First-principles data

Compound & Space group & Functional & Average DOS within approximately ±0.2 eV of the Fermi level [states/eV per atom] \\
\hline
trigonal YMgSiGe$_{2}$ & No. 156 & LDA & 0.321 \\
orthorhombic PbSn$_{3}$Si$_{2}$ & No. 44 & optB88-vdW & 0.116 \\